{"formula": "Sc4CSeS2", "sg": "Cmmm, no. 65", "xc": "HISS", "volume [Å³/atom]": 17}
{"formula": "ordered Hf0.5Ti1.5C", "sg": "P-3m1, no. 164", "case": "neutral missing titanium atom (V_Ti), 36-atom cell, from the pure elements", "xc": "DFT-r2SCAN", "formation energy [eV]": 4.5}
{"formula": "PtPd9Au2", "sg": "P4/mmm, no. 123", "case": "neutral missing gold atom (V_Au), 24-atom cell, from the pure elements", "xc": "DFT-r2SCAN", "formation energy [eV]": 1.6}
{"formula": "BeCdZn2S4", "sg": "R3m", "case": "Sb substituting for S (next to 1 Be and 3 Zn), 1 in 16", "xc": "DFT-HSE06", "remark": "doubtful: a missing or small moment may come from starting with too little spin, or none", "computed widest gap in the density of states around E_F [eV]": 1.525, "computed HOMO-LUMO energy gap ΔE_HL [eV]": 0.000, "net spin magnetization integrated over the cell [Bohr magnetons]": 0.000, "largest on-site spin moment [Bohr magnetons]": 0.000}
{"formula": "CsKPdH4", "sg": "I-4m2", "case": "(100) surface, 12.1 Å film", "xc": "HISS+SOC", "computed band-gap energy [eV]": 4.2}
{"formula": "IrPdGe (100)", "sg": "P4/nmm, no. 129", "case": "3.8 Å film", "xc": "DFT-r2SCAN", "E_surf [J m⁻²]": 1.6}
{"formula": "Fe2Rh8Zn2SnPb3", "sg": "I4/mmm, no. 139", "xc": "DFT-PBEsol", "formation energy [eV per atom]": -0.1}
{"formula": "MgZnSSe (10-10)", "sg": "P6_3mc, no. 186", "case": "6.9 Å film", "xc": "DFT-HSE06", "electron affinity χ [eV]": 3.3}
{"formula": "Na2TaNbO6", "sg": "R3, no. 146", "xc": "DFT-r2SCAN", "orientationally averaged electronic relative permittivity ε_r,∞": 4.735, "polarization-averaged long-wavelength refractive index": 2.176, "birefringence (n_e − n_o)": -0.039}
{"formula": "RaZnPF (101)", "sg": "P4/nmm, no. 129", "case": "7.6 Å film", "xc": "DFT-HSE06", "nearest-neighbor distance averaged over all atoms [Å]": 2.543, "slab thickness between the outermost nuclei [Å]": 6.572, "separation of the closest pair of atoms [Å]": 2.358}
{"formula": "ordered Ge0.8Si0.2", "sg": "Cm, no. 8", "case": "silicon-site tin (Sn_Si) (site 2 of 2), 1 in 6", "xc": "DFT-PBEsol", "energy of substitution [eV]": 0.2}
{"formula": "Cd4Zn2Se5Te", "sg": "P3m1, no. 156", "case": "neutral zinc antisite on the cadmium site (Zn_Cd) (site 3 of 4), 36-atom cell, from the pure elements", "xc": "mBEEF", "remark": "doubtful: it includes the strain energy of another functional's geometry", "formation energy [eV]": -0.2}
{"formula": "Pd2Zn5", "case": "slab cut parallel to the (100) plane, about 13 Å thick, with Li for the outermost Zn", "xc": "DFT-HSE06", "near-Fermi-level density of states (DOS, window half-width ≈ 0.2 eV) [states/eV per atom]": 0.243}
{"formula": "WV2O6", "sg": "P4_2/mnm, no. 136", "case": "tungsten-site molybdenum (Mo_W), 1 in 4", "xc": "DFT-r2SCAN", "length of lattice vector a [Å]": 4.626, "c [Å]": 8.797, "average distance from the impurity site to the 6 nearest atoms [Å]": 1.990, "change in cell volume per atom [%]": -0.512}
{"formula": "Sc2NO (010)", "sg": "C2/c, no. 15", "case": "12.5 Å film", "xc": "DFT-HSE06", "WF [eV]": 3.1}
{"formula": "TeO3", "sg": "R-3c, no. 167", "case": "tellurium-site calcium (Ca_Te), 1 in 8", "xc": "TM", "energy of substitution [eV]": 3.0}
{"formula": "CoPdCuSn", "sg": "P3m1", "xc": "DFT-PBEsol", "C44 [GPa]": 45.64}
{"formula": "TaNb2WCo8", "sg": "P3m1, no. 156", "case": "niobium-site zirconium (Zr_Nb) (next to 12 Co, 1 Nb and 3 W), 1 in 6", "xc": "DFT-r2SCAN", "near-Fermi-level density of states (DOS, window half-width ≈ 0.4 eV) [states/eV per atom]": 1.395}
{"formula": "Rh6Al2B (111)", "sg": "Fm-3m, no. 225", "case": "9.0 Å film", "xc": "optB88-vdW", "WF [eV]": 5.2}
{"formula": "ZrAg2In (110)", "sg": "Fm-3m, no. 225", "case": "7.1 Å film", "xc": "DFT-r2SCAN", "near-Fermi-level density of states (DOS, window half-width ≈ 0.2 eV) [states/eV per atom]": 0.640}
{"formula": "ZrWMo2S8", "sg": "P3m1, no. 156", "case": "neutral missing sulfur atom (V_S) (site 4 of 8), 36-atom cell, from the pure elements", "xc": "rVV10", "formation energy [eV]": 3.3}
{"formula": "La2HfRh4Ge3", "sg": "P-4m2, no. 115", "case": "neutral hafnium antisite on the rhodium site (Hf_Rh) (site 2 of 3), 30-atom cell, from the pure elements", "xc": "DFT-HSE06", "remark": "doubtful: it includes the strain energy of another functional's geometry", "formation energy [eV]": 2.0}
{"formula": "Au3Sn2Sb2 (110)", "sg": "C2/m, no. 12", "case": "8.1 Å film", "xc": "DFT-HSE06", "WF [eV]": 4.4}
{"formula": "Y2RhAl8", "sg": "P4/mmm, no. 123", "case": "neutral missing aluminum atom (V_Al) (site 1 of 3), 33-atom cell", "xc": "DFT-r2SCAN", "average nearest-neighbor outward relaxation at the defect site [Å]": 0.007, "largest displacement of a host atom [Å]": 0.059}